1. ZnGa8 (space group I4/mmm): DFT-r2SCAN electrons per atom (filled shells, Zn 3d) 9.9, band centre from the Fermi level (filled shells, Zn 3d) -7.80 eV, electrons per atom (filled shells, Ga 4s) 1.2, band centre from the Fermi level (filled shells, Ga 4s) -5.30 eV, electrons per atom (filled shells, Ga 4p) 1.9, band centre from the Fermi level (filled shells, Ga 4p) -4.55 eV
2. MgCo4Ga11 (space group P2/m): DFT-r2SCAN electrons per atom (filled shells, Co 3d) 8.0, band centre from the Fermi level (filled shells, Co 3d) -2.12 eV, electrons per atom (filled shells, Ga 4s) 1.1, band centre from the Fermi level (filled shells, Ga 4s) -6.62 eV, electrons per atom (filled shells, Ga 4p) 2.1, band centre from the Fermi level (filled shells, Ga 4p) -4.14 eV
3. Na2SnSiO4(CO3) (space group P21/m): DFT-r2SCAN electrons per atom (filled shells, Sn 5s) 0.6, band centre from the valence band top (filled shells, Sn 5s) -7.01 eV, electrons per atom (filled shells, Sn 5p) 0.9, band centre from the valence band top (filled shells, Sn 5p) -4.43 eV, electrons per atom (filled shells, Si 3p) 0.9, band centre from the valence band top (filled shells, Si 3p) -3.83 eV
4. TaCoIr2 (space group No. 123): DFT-r2SCAN electrons per atom (filled shells, Ta 5d) 3.9, band centre from the Fermi level (filled shells, Ta 5d) -3.81 eV, electrons per atom (filled shells, Co 3d) 7.7, band centre from the Fermi level (filled shells, Co 3d) -2.26 eV, electrons per atom (filled shells, Ir 5d) 7.9, band centre from the Fermi level (filled shells, Ir 5d) -3.60 eV
5. Mg2MnPd5 (space group No. 55): DFT-r2SCAN electrons per atom (filled shells, Mn 3d) 5.4, band centre from the Fermi level (filled shells, Mn 3d) -3.11 eV, electrons per atom (filled shells, Pd 4d) 9.5, band centre from the Fermi level (filled shells, Pd 4d) -2.76 eV
6. HfZrZn2Ga (space group No. 38): DFT-r2SCAN electrons per atom (filled shells, Ga 4s) 1.2, band centre from the Fermi level (filled shells, Ga 4s) -6.72 eV, electrons per atom (filled shells, Ga 4p) 2.6, band centre from the Fermi level (filled shells, Ga 4p) -2.71 eV
7. Sr2LaBiO6 (space group No. 148): DFT-r2SCAN electrons per atom (filled shells, Bi 6p) 1.1, band centre from the valence band top (filled shells, Bi 6p) -3.25 eV, electrons per atom (filled shells, O 2p) 5.0, band centre from the valence band top (filled shells, O 2p) -1.21 eV
8. ScMn2SiC (space group No. 63): DFT-r2SCAN electrons per atom (filled shells, Sc 3d) 1.8, band centre from the Fermi level (filled shells, Sc 3d) -2.59 eV, electrons per atom (filled shells, Mn 3d) 5.9, band centre from the Fermi level (filled shells, Mn 3d) -2.40 eV, electrons per atom (filled shells, Si 3p) 3.1, band centre from the Fermi level (filled shells, Si 3p) -3.64 eV
9. Mn3RuRh12 (space group No. 123): DFT-r2SCAN electrons per atom (filled shells, Mn 3d) 5.5, band centre from the Fermi level (filled shells, Mn 3d) -2.79 eV, electrons per atom (filled shells, Ru 4d) 7.1, band centre from the Fermi level (filled shells, Ru 4d) -3.16 eV, electrons per atom (filled shells, Rh 4d) 8.2, band centre from the Fermi level (filled shells, Rh 4d) -2.91 eV
10. Ba10CuZn4W5O30 (space group No. 2): r2SCAN+U electrons per atom (filled shells, Ba 5p) 5.9, band centre from the valence band top (filled shells, Ba 5p) -10.42 eV, electrons per atom (filled shells, Cu 3d) 9.2, band centre from the valence band top (filled shells, Cu 3d) -3.46 eV, electrons per atom (filled shells, Zn 3d) 9.9, band centre from the valence band top (filled shells, Zn 3d) -4.41 eV
11. Ba2CaCuSb2F14 (space group No. 15): r2SCAN+U electrons per atom (filled shells, Ba 5p) 6.0, band centre from the valence band top (filled shells, Ba 5p) -10.64 eV, electrons per atom (filled shells, Cu 3d) 9.1, band centre from the valence band top (filled shells, Cu 3d) -3.40 eV, electrons per atom (filled shells, Sb 5s) 1.7, band centre from the valence band top (filled shells, Sb 5s) -5.25 eV
12. Ca3Pd2Zn9 (space group No. 71): DFT-r2SCAN electrons per atom (filled shells, Pd 4d) 9.6, band centre from the Fermi level (filled shells, Pd 4d) -3.11 eV, electrons per atom (filled shells, Zn 3d) 10, band centre from the Fermi level (filled shells, Zn 3d) -7.46 eV
13. Ag2HgAuI6 (space group P1): r2SCAN+rVV10 electrons per atom (filled shells, Ag 4d) 9.9, band centre from the valence band top (filled shells, Ag 4d) -3.29 eV, electrons per atom (filled shells, Hg 5d) 10, band centre from the valence band top (filled shells, Hg 5d) -7.10 eV, electrons per atom (filled shells, Au 5d) 9.5, band centre from the valence band top (filled shells, Au 5d) -3.83 eV
14. Ti2TaNi9 (space group No. 123): DFT-r2SCAN electrons per atom (filled shells, Ti 3d) 2.9, band centre from the Fermi level (filled shells, Ti 3d) -3.47 eV, electrons per atom (filled shells, Ta 5d) 4.1, band centre from the Fermi level (filled shells, Ta 5d) -4.27 eV, electrons per atom (filled shells, Ni 3d) 8.8, band centre from the Fermi level (filled shells, Ni 3d) -2.96 eV
15. ordered La3Ga0.5Al0.5 (space group No. 139): DFT-r2SCAN electrons per atom (filled shells, La 5d) 2.2, band centre from the Fermi level (filled shells, La 5d) -1.16 eV, electrons per atom (filled shells, La 4f) 0.1, band centre from the Fermi level (filled shells, La 4f) -0.76 eV, electrons per atom (filled shells, Ga 4s) 1.2, band centre from the Fermi level (filled shells, Ga 4s) -5.99 eV
16. C3H7NO5 (space group No. 14): r2SCAN+rVV10 electrons per atom (filled shells, N 2p) 4.2, band centre from the valence band top (filled shells, N 2p) -6.73 eV
17. Ga3AsS3 (space group No. 8): DFT-r2SCAN electrons per atom (filled shells, Ga 4s) 1.0, band centre from the valence band top (filled shells, Ga 4s) -7.80 eV, electrons per atom (filled shells, Ga 4p) 1.7, electrons per atom (filled shells, As 4s) 1.4, band centre from the valence band top (filled shells, As 4s) -11.13 eV, electrons per atom (filled shells, As 4p) 3.7
18. La2MgAu3Al4 (space group No. 115): DFT-r2SCAN electrons per atom (filled shells, Al 3p) 2.4, band centre from the Fermi level (filled shells, Al 3p) -2.57 eV
19. Sr2Nb2O5N (space group No. 123): DFT-r2SCAN electrons per atom (filled shells, Nb 4d) 2.8, band centre from the Fermi level (filled shells, Nb 4d) -5.68 eV, electrons per atom (filled shells, O 2p) 5.0, band centre from the Fermi level (filled shells, O 2p) -5.54 eV, electrons per atom (filled shells, N 2p) 4.3, band centre from the Fermi level (filled shells, N 2p) -3.80 eV
20. Cu5Zn2Ga2 (space group No. 12): DFT-r2SCAN electrons per atom (filled shells, Ga 4p) 3.0, band centre from the Fermi level (filled shells, Ga 4p) -3.84 eV
21. ordered Hf0.75Zr0.25N (space group No. 194): DFT-r2SCAN electrons per atom (filled shells, Hf 5d) 2.4, band centre from the Fermi level (filled shells, Hf 5d) -4.98 eV, electrons per atom (filled shells, Zr 4d) 2.6, band centre from the Fermi level (filled shells, Zr 4d) -3.74 eV, electrons per atom (filled shells, N 2p) 4.1, band centre from the Fermi level (filled shells, N 2p) -5.78 eV
22. Bi2TiO5 (space group No. 63): DFT-r2SCAN electrons per atom (filled shells, Bi 6s) 1.7, band centre from the valence band top (filled shells, Bi 6s) -8.43 eV, electrons per atom (filled shells, Bi 6p) 1.3, band centre from the valence band top (filled shells, Bi 6p) -3.98 eV, electrons per atom (filled shells, Ti 3d) 2.0, band centre from the valence band top (filled shells, Ti 3d) -3.15 eV
23. V6CuAl5 (space group Immm): DFT-r2SCAN electrons per atom (filled shells, V 3d) 4.0, band centre from the Fermi level (filled shells, V 3d) -1.77 eV, electrons per atom (filled shells, Cu 3d) 9.7, band centre from the Fermi level (filled shells, Cu 3d) -3.66 eV, electrons per atom (filled shells, Al 3p) 2.5, band centre from the Fermi level (filled shells, Al 3p) -3.58 eV
24. La3Au2Ge2 (space group No. 12): DFT-r2SCAN electrons per atom (filled shells, Ge 4s) 1.4, band centre from the Fermi level (filled shells, Ge 4s) -8.33 eV, electrons per atom (filled shells, Ge 4p) 2.9, band centre from the Fermi level (filled shells, Ge 4p) -2.20 eV